DFT results

Compound; Space group; Theory; ρλ along the worst axis [×10⁻¹⁶ Ω m²]
Y6SiTe5; C2/m; r²SCAN+rVV10; 26.3
Al₂AgCu; P4/mmm, No. 123; DFT (r2SCAN); 8.99